1. SrIn2Bi, (100) film, about 10 Å thick (on the ordered crystal's own axes), with Ga for the outermost In: HISS+SOC calculated band gap 0.00 eV
2. CaMg6Zn6 (P6/mmm): GAM (remark: doubtful: it includes the strain energy of another functional's geometry) E_f -0.01 eV atom⁻¹